Simulation summary

- zinc blende indium monoarsenide, titanium in an interstitial position: HSE06 (remark: this charge state isn't settled) nearest-neighbour Ti–As distance, charge state +3 2.56 Å, nearest-neighbour Ti–As distance, charge state +2 2.58 Å
- amorphous InGaZnO4 with a low mass density of 5.53 g cm⁻³, In atom (neighbours O at 2.07, 2.09, 2.28, 2.37 and 2.37 Å; nearest metal Zn at 3.14 Å; 2.11 Å from the defect) with the most spin in its sphere at an O vacancy (charge +1; the missing O was bonded to 2 In and 1 Zn; nearest metals In at 2.1 Å, In at 2.1 Å, Zn at 2.7 Å, Zn at 3.6 Å and Zn at 3.7 Å): LAK on r2SCAN geometries (remark: not checked against measurements; a learned potential made the glass; it may ionize in a larger cell; the isotropic part lacks core polarization; this form is never the stable one in HSE06) isotropic part of the ¹¹⁵In hyperfine tensor 2351 MHz, smallest-magnitude eigenvalue of the In-115 hyperfine matrix 2298 MHz, ¹¹⁵In hyperfine interaction along the principal axis of second-strongest coupling 2301 MHz, ¹¹⁵In HFCC (largest-magnitude principal component) 2453 MHz
- SiMe4 adsorbed on α-cristobalite SiO2(101) with 4.9 single silanols per nm², molecular adsorption, coverage 0.61 nm⁻²: r2SCAN+rVV10 E_def(surface) 0.05 eV, E_def(adsorbate) 0.01 eV, interaction energy of the deformed adsorbate and surface -0.49 eV, adsorption energy contribution from nonlocal vdW correlation -0.26 eV
- gaseous SnH2(CO), name: carbonyldihydridotin: binary-encounter-Bethe (BEB) theory on Hartree-Fock orbitals with an ωB97M-V threshold (remark: not checked against measurements) maximum total electron-impact ionization cross section 7.85 Å², energy of the electron-impact ionisation cross-section maximum 60 eV
- a Si dangling bond (backed by three Si) near the interface of SiO2 on Si0.75Ge0.25(001) strained to Si, 0.8 Å into the Si0.75Ge0.25 from interface 2, total charge 0, reaction: Si• + NH3 → Si-NH2 + H: r²SCAN (remark: one path at one site in one model; the bonds that change differ from those named; the released atom ends up bonded, not free; not checked against measurements) saddle-point energy relative to the neutral dangling bond and NH3 at infinite separation 1.16 eV
- RP Ca2HfO4, stress σ = 0: r2SCAN+rVV10 (remark: not checked against measurements) energy relative to 1 perovskite CaHfO3 + 1 rock-salt CaO 310.8 meV per formula unit
- TaNiAs (Pnma), relaxed using the r2SCAN functional, b the shortest axis and c the longest: PBEsol + Boltzmann transport with a constant mean free path (remark: the same calculation in r2SCAN missed its lab check; a component's sign depends on the scattering that is assumed) 295 K ordinary Hall coeff. (low field, B along a, − for electrons, + for holes) 18.1 ×10⁻¹⁰ m³/C, ordinary Hall effect (OHE) coefficient in a weak b-axis magnetic field at 295 K (negative for electrons) 46.7 ×10⁻¹⁰ m³/C, ordinary weak-field Hall coefficient at 295 K with the field along the c axis (negative for electron-like carriers) 0.980 ×10⁻¹⁰ m³/C, direction-averaged initial slope dρ_H/dB of the ordinary Hall resistivity at 295 K (negative if electron-like) 21.9 ×10⁻¹⁰ m³/C
- antipolar orthorhombic (Pbca) ZrO2 with Ce on 12.5% of the cation sites, with the dopants filling adjacent cation planes in turn, normal to the polar phase's c axis, stress-free, Zr28Ce4O64 cell: r2SCAN+rVV10 short lattice constant of the pseudocubic cell 5.091 Å, intermediate pseudo-cubic cell parameter 5.135 Å, longest edge of the pseudocubic cell 5.293 Å
- bare W(110), tetrakis(tert-butoxo)hafnium adsorbed on a full inhibitor layer of butylphosphonic acid (bound by BuPO3H2 → PC4H10O3* + ½ H2; 5.4 per nm²), 1.48 nm² cell: transition-state theory on optB88-vdW//r2SCAN+rVV10 (remark: not checked against measurements; with estimated vibrations) decadic logarithm of the molecular desorption rate constant in s⁻¹ at 150 °C 7.7, decadic logarithm of the molecular desorption rate constant in s⁻¹ at 250 °C 10.3, decadic logarithm of the molecular desorption rate constant in s⁻¹ at 350 °C 11.9
- aqueous cleavage of the Si-O bond of Si(OSiH3)2(SiH3)-OSiH3 (a cluster model of silicon's native oxide) by F⁻, 3 additional explicit water molecules, 1 M etchant, associative mechanism: ωB97M-V/C-PCM//B3LYP-D4 (remark: this method missed its lab check; the change with temperature is unreliable) log10 of the Eyring rate constant per bond (s⁻¹) at 80 °C and 1 M etchant 1.0
- gas-phase dissociative electron attachment e⁻ + BMe(OMe) → BMe + OCH3⁻: B2GP-PLYP-D3(BJ)//ωB97X-D3(BJ) (remark: not checked against measurements) thermodynamic threshold energy at 0 K 3.28 eV
- neutral H atom interacting with a neutral Hg atom in vacuum, lowest potential curve found, separated-atom asymptote set to zero: scalar-relativistic CCSD(T) (remark: not checked against measurements) pair potential V(r) at r = 0.3 Å 537.9 eV, pair potential V(r) at r = 0.35 Å 372.2 eV, pair potential V(r) at r = 0.4 Å 264.2 eV, pair potential V(r) at r = 0.45 Å 190.7 eV, pair potential V(r) at r = 0.5 Å 139.7 eV, pair potential V(r) at r = 0.6 Å 77.78 eV
- CaF2-type cobalt disilicide, r2SCAN-relaxed structure: r2SCAN + Boltzmann transport with a constant mean free path (remark: this method missed its lab check) effective carrier density derived from the magnitude of the averaged Hall coefficient at 295 K 2.80 ×10²² cm⁻³, μ_Hall/ℓ (T = 295 K, MFP ℓ in nm) 2.39 cm²/(V s)
- Ni2Al3 (P-3m1), nitrogen in an interstitial position: PBEsol + defect scattering theory (remark: not checked against measurements) orientationally averaged specific residual resistivity (dilute limit) 26.7 μΩ cm per at.%
- amorphous In-Ga oxide (In:Ga = 1:2), O atom (bonded to 1 In and 2 Ga at 1.81 to 2.13 Å) (the lower in coupling of 2 such), defect-free, quenched sample 1: LAK on r2SCAN geometries (remark: such values missed their lab check; a learned potential made the glass) C_Q (e²qQ/h) of ¹⁷O 4.08 MHz
- one gallium atom substituting for silicon in the uppermost plane of the silicon-terminated (112) face of tetragonal MoSi2: RPBE on rescaled rev-vdW-DF2 geometries (remark: the same calculation in rev-vdW-DF2 missed its lab check on pure metals) ΔE_sub (Ga from GaH3(g) − 3/2 H2(g), Si to Si(s)) -1.45 eV, segregation energy E_seg with respect to the same type of site at a depth of 4.4 Å (negative if this site is favoured) -0.98 eV
- CaMgSi2O6 (amorphous), reaction Ca-O + H2O → Ca-OH + H-O of one molecule with one Ca-O bond, at one 2.24 Å bond picked for a low transition state, with the attacked Ca bonded to 5 O, and the leaving O to 1 Si, 1 Mg and 1 Ca at angles of 99° and 107° to the bond: rev-vdW-DF2 on r2SCAN+rVV10 geometries (remark: not checked against measurements; a learned potential made the glass; other bonds change too; the search is unsure in glasses with a metal) energy of the pre-reaction complex relative to the gas-phase molecule and the bare glass -0.58 eV
- Σ31 (7-32)[11-2] symmetric tilt grain boundary in diamond-cubic Si: HSE06 (remark: from thin grains and few k-points, so it can be tenths of an eV off; may depend on the cell's size) calculated forbidden gap 1.49 eV, highest occupied level minus bulk valence band maximum -0.14 eV, lowest unoccupied level relative to the bulk conduction band minimum 0.22 eV
- a single Cu adatom on Cu(100) with Ag in a quarter of its top layer: r2SCAN+rVV10 (remark: not checked against measurements; the added element's arrangement is assumed) surface migration energy by the hopping mechanism, easiest direction 0.646 eV, activation energy for adatom exchange with a surface atom 0.543 eV
- 2H-phase MoSe2 (P63/mmc) with 6.25% substitution of Br for Se (dopant density 2.0×10²¹ cm⁻³), layered bulk, neutral dopants in a periodic supercell, undoped r2SCAN+rVV10 lattice parameters, without SOC: r2SCAN on r2SCAN+rVV10 geometries (remark: the same calculation in HSE06 missed its lab check) calculated bandgap shift upon doping, measured between the host-like band edges -0.110 eV
- homogeneous gas-phase protolytic reaction between BBr3 and N2H4 producing BBr2NHNH2 and HBr: ωB97X-D3(BJ) entropy of activation at 298 K with respect to the free reactants (singlet channel, 1 bar standard state) -158.3 J/(mol K), zero-point energy of the singlet transition state relative to the separated reactants -0.9 kJ mol⁻¹
- AlCpCl2 adsorbed on Al/Rh-terminated RhAl(110): RPBE//rev-vdW-DF2 (remark: the same calculation in rev-vdW-DF2 missed its lab check on binding energies) harmonic Gibbs free energy of adsorption at 10 Pa and 200 °C 0.56 eV, harmonic Gibbs free energy of adsorption at 10 Pa and 300 °C 0.86 eV, harmonic Gibbs free energy of adsorption at 10 Pa and 400 °C 1.16 eV
- freestanding (001)-oriented film of SnO2 in the α-PbO2 structure (Pbcn, 5 cation layers thick), indices defined for lattice constants 4.7, 5.7, 5.2 Å, nothing adsorbed: one-shot HSE06 on r2SCAN+rVV10 orbitals and geometries (remark: not checked against measurements; a one-shot gap may be too wide; the k-mesh can miss a band edge) mean electron affinity of the two faces 6.13 eV, calculated VBM–CBM gap (counting any surface states) 2.25 eV
- YAgSi (P-62m), r2SCAN-relaxed structure: HSE06 resistivity–mean free path product for transport along a, constant-λ approximation 191 ×10⁻¹⁶ Ω m², ρλ along the c axis at constant λ 65.5 ×10⁻¹⁶ Ω m², constant-mean-free-path ρλ (harmonic mean over the three principal axes) 117 ×10⁻¹⁶ Ω m²